Simulation summary

## zincblende Si0.5Ge0.5 (F-43m, cubic), Cu at an interstitial site (Cu_{i}), an ordered alloy, charge 0, spin 1/2, about Td symmetry, nucleus: Ge with 4 Si at 2.40 to 2.43 Å and 1 Cu at 2.80 Å, 2.8 Å from the atom with the most spin, mean of 6 alike
hybrid DFT (HSE06) results
remark: probably depends on the cell's size; the isotropic part lacks core polarization
⁷³Ge Fermi contact hyperfine interaction: -12.3 MHz
b(⁷³Ge) (hyperfine tensor with A∥ = a + 2b): -0.10 MHz

## Ge, divacancy (V_{Ge}–V_{Ge}), at the measured lattice, charge -3, spin 1/2, about C1 symmetry, nucleus: Ge with 3 Ge at 2.49 to 2.52 Å, with the most spin
DD-PBE0 on HSE06 geometries results
remark: probably depends on the cell's size; sensitive to the k-mesh; rough, as it's sensitive to the k-mesh; the isotropic part lacks core polarization
⁷³Ge Fermi contact hyperfine interaction: -146 MHz
b(⁷³Ge) (hyperfine tensor with A∥ = a + 2b): -4.48 MHz